First-principles data

Crystal, Case, Theory, Remark, Lattice constant along the armchair direction [Å], Zigzag lattice constant [Å], Thickness between the outermost atomic planes [Å], Ferroelectric displacement of the metal atoms in the armchair direction [Å], "out-of-plane electrostatic potential difference Δφ, vacuum above minus below [V]"
SnS-type SiGeSeTe monolayer with an upper Si–Se sublayer and a lower Ge–Te sublayer, energy-minimized from a polar starting model, r²SCAN, not checked against measurements; another form is lower than the polar one, 4.935, 3.818, 2.58, 0.694, -0.470